Calculated properties

| Crystal | System | Method | Remark | Result |
|---|---|---|---|---|
| CH3C(C)N adsorbate on the Al/Ni-terminated NiAl(110) facet | - | rev-vdW-DF2 | - | adsorbate C–N bond length 1.39 Å |
| adsorbed Mo((CH3)3CN)Cl2 on the (110) surface of molybdenum | - | rev-vdW-DF2 | a bond is so stretched that an adsorbate may be little more than its pieces; some starts fell apart, so it may be short-lived | adsorbate C–N bond length 1.53 Å; adsorbate Mo–Cl bond length 2.45 Å |
| CH3C(CH)N adspecies on the Si termination of Mo3Si(110) | - | rev-vdW-DF2 | - | adsorbate C–N bond length 1.39 Å |
| CH2C(C)N adsorbed on Al-terminated Al3Ta(110) | - | rev-vdW-DF2 | - | adsorbate C–N bond length 1.45 Å |
| CH3C(CH)N adspecies on the Si termination of CoSi2(111) | - | rev-vdW-DF2 | - | adsorbate C–N bond length 1.34 Å |
| Zn(C2H5)(dmap) adsorbed on Ni(111) | dmap: 1-dimethylamino-2-propoxide | rev-vdW-DF2 | - | adsorbate C–N bond length 1.48 Å |
| Hf(HN(CH3)2)(NH2)Cp adsorbed on Hf/N-terminated HfN(100) | - | rev-vdW-DF2 | the program warned about an electronic state | adsorbate C–N bond length 1.48 Å; d_max(Hf-C) within the adsorbate 2.59 Å; r_max(C–C), adsorbate-internal bonds 1.46 Å |